{"formula": "cubic SrZrO3", "sg": "Pm-3m", "xc": "PBE0+D3(BJ)", "calculated E_g [eV]": 5.57}
{"formula": "CuPt-type In₀.₅Ga₀.₅P", "experimental value": "band gap = 1.85 eV (CuPt-ordered, 298 K, ordered alloy, smallest gap observed)", "xc": "GGA-PBE", "calculated E_g [eV]": 0.53}
{"formula": "C40 CrSi₂", "experimental value": "band gap = 0.3 eV (approximate)", "xc": "r²SCAN", "calculated E_g [eV]": 0.56}
{"formula": "Sr₂CaF₆ (112̄0)", "sg": "P3̄m1, no. 164", "case": "7.9-Å-thick slab", "xc": "HSE06@PBE", "calculated E_g [eV]": 7.61}
{"formula": "ZrO₂ (100)", "sg": "P4₂/nmc, no. 137", "case": "9.1-Å-thick slab", "experimental value": "bulk ZrO2 (tetragonal, P42/nmc): band gap = 5.8 eV", "xc": "HSE06@PBE", "calculated E_g [eV]": 4.73}
{"formula": "ordered MoS₁.₂₅Te₀.₇₅", "sg": "Pm, no. 6", "xc": "HSE06@PBE", "calculated E_g [eV]": 0.68}
{"formula": "TiMo₃C₂N₂", "sg": "P3m1, no. 156", "xc": "r²SCAN", "calculated E_g [eV]": 0.00}
{"formula": "MgAl2Si2", "case": "(11-20) film, about 8 Å thick (on the ordered crystal's own axes), with Sn for the outermost Al", "xc": "GGA-PBEsol", "calculated E_g [eV]": 0.00}